Calculated properties

AgHg2GaS4 [I-42m], N on S's site by r2SCAN with HSE06 band edges => zero phonon line (electron capture at charge 0) 0.69 eV, relaxation energy (electron capture at charge 0) 0.19 eV, emission peak if radiative (electron capture at charge 0) 0.50 eV, emission width at 300 K (electron capture at charge 0) 0.23 eV
3R-silver gallium oxide, Ga vacancy, equilibrated with the crystal's decomposition phases by r2SCAN with HSE06 band edges => formation energy with Fermi level at valence band top (charge +1) 5.97 eV, formation energy with Fermi level at valence band top (charge -2) 6.86 eV, formation energy with Fermi level at valence band top (charge -3) 7.91 eV
perovskite strontium chromite, (211) face, terminated by a half-occupied layer of O over SrCrO by DFT-r2SCAN => outer atoms move out from slab middle (O) 0.45 Å
SnBaSb2 [I4/mcm, tetragonal], (110) face, terminated by a half-occupied layer of Ba over Sb by r2SCAN+rVV10 => tensile surface stress averaged over directions -0.1 N/m
VHfSe4 [C2/m, monoclinic] by r2SCAN+rVV10 => layer net moment 1.17 μB per formula unit, layer thickness between outermost nuclei 3.19 Å, layer strain when freed 0.0 %, layer spacing in the crystal 6.32 Å, shortest contact between layers 3.81 Å
Bi2Si3O9 [P6_3/m, hexagonal], O interstitial, Δμ at the growth limit of lowest defect ΔH_f by r2SCAN with HSE06 band edges (remark: further charges may be stable) => formation energy with Fermi level in mid gap 2.54 eV
Nb3AgO8 [Ibam, orthorhombic], Ag vacancy, equilibrated with the crystal's decomposition phases by r2SCAN with HSE06 band edges (remark: further charges may be stable) => formation energy with Fermi level in mid gap 0.26 eV
barium ditelluride [I4/mcm, tetragonal], H in an interstitial position, Δμ at the growth limit of lowest defect ΔH_f by r2SCAN+rVV10 with HSE06 band edges (remark: further charges may be stable) => formation energy with Fermi level at valence band top (charge +1) 1.78 eV, formation energy with Fermi level at valence band top (charge 0) 2.10 eV, formation energy with Fermi level at valence band top (charge -1) 2.35 eV
GeAsSe [C2/m, monoclinic], As vacancy, Δμ at the growth limit of lowest defect ΔH_f by r2SCAN+rVV10 with HSE06 band edges => formation energy with Fermi level at valence band top (charge +1) 1.58 eV, formation energy with Fermi level at valence band top (charge 0) 1.78 eV, formation energy with Fermi level at valence band top (charge -1) 2.11 eV, formation energy with Fermi level at valence band top (charge -2) 3.31 eV, formation energy with Fermi level at valence band top (charge -3) 5.11 eV
ZnAg2SiS4 [Pc, monoclinic], (011) face, terminated by a half-occupied layer of Ag over S and, on the other side, terminated by a half-occupied layer of Ag over Ag and S by DFT-r2SCAN => mean surface energy 0.33 J/m², mean tensile surface stress averaged over directions 0.1 N/m
Ruddlesden–Popper Sn2Ba3O7, Ho dopant on a Ba site, Wyckoff position 4e at (0, 0, 0.19) by r2SCAN with HSE06 band edges (remark: 4f levels left out) => transition level above valence band (+1/0) 3.52 eV, transition level below conduction band (+1/0) 0.02 eV
hafnium oxide [Pca2_1, orthorhombic], Sc dopant on a Hf site next to H in an interstitial position by DFT-HSE06 => transition level above valence band (+1/0) 0.54 eV, transition level below conduction band (+1/0) 5.55 eV, transition level above valence band (0/-2) 4.29 eV, transition level below conduction band (0/-2) 1.80 eV
Mn5Ga2B2 [Cmce], (100) surface, ending in Ga over 2 Mn by DFT-r2SCAN => outer atoms move out from slab middle (Ga) -0.06 Å
quartz (silica) [P3_221, trigonal], Mg dopant on a Si site next to a Mg dopant on a Si site by DFT-r2SCAN (remark: Mg_Si–Mg_Si(-3) may not be converged; Mg_Si–Mg_Si can rearrange into a lower defect) => binding energy (positive if they attract) (Mg_Si(-2) + Mg_Si(-1) → Mg_Si–Mg_Si(-3)) -0.94 eV
LiSi2N3 [Cmc2_1, orthorhombic], Fe dopant on a Li site by r2SCAN with HSE06 band edges => zero phonon line (hole capture at charge 0) 3.78 eV, relaxation energy (hole capture at charge 0) 0.66 eV, mean phonon energy (hole capture at charge 0) 85 meV, lower bound on the Huang Rhys factor (hole capture at charge 0) 7.8, classical barrier to nonradiative capture (hole capture at charge 0) 3.71 eV, emission peak if radiative (hole capture at charge 0) 3.13 eV
wurtzite aluminum nitride, diffusion of interstitial Sn, q=+4 by RPA+ on HSE06's orbitals (remark: r2SCAN's barrier changed by -0.40 eV from the smaller supercell to the larger, so it may not be converged in the cell's size; In r2SCAN a form with the displaced host atom further from the guest, or the host further rearranged, lies up to 0.5 eV below the lowest compact form; this method missed its lab check) => migration barrier (within the (0 0 1) plane) 2.75 eV